DFT results

Zr2IrNiGe4 (Pm), +3% uniaxial strain along [001] by MS0 => density of states within about 0.2 eV of the Fermi level 0.344 states/eV per atom
CdSnO3 (R32), R3 order with 75% unlike pairs by SevenNet-l3i5 (machine-learned potential) => volume 13.5 Å³/atom
Fe2NiSn3 (Cmmm) by PET-OMat-S (machine-learned potential) => lowest optical phonon at the zone centre (negative if imaginary) 70.16 cm⁻¹
K3NaCr2F12 (P-4m2) by PBE+U => lattice constant a 5.931 Å, lattice constant c 8.063 Å
Y8AsP3Sb4 (I4/mmm) by BEEF-vdW => density of states within about 0.4 eV of the Fermi level 0.130 states/eV per atom
Pt3CuZn4 (Cmcm) by r2SCAN => computed band gap 0.00 eV
LaAgSeSO8 (P3m1) by SevenNet-l3i5 (machine-learned potential) => volume 16.5 Å³/atom
In4Al3P5As2 (R3m), at 4 GPa by HSE06 => volume 22.9 Å³/atom
MnHfF6 (R-3) by r2SCAN => largest spin moment on one atom 4.535 μB
BaYBS4 (C2/m) by r2SCAN => formation energy -1.78 eV/atom
NbFeIrNi (Pmmm) by PBEsol+SOC => computed band gap 0.00 eV
Ge2N2O (Imm2), +2% biaxial strain in the (100) plane by PBEsol+D3(BJ) => hole mass (harmonic mean over directions) 1.303 m_e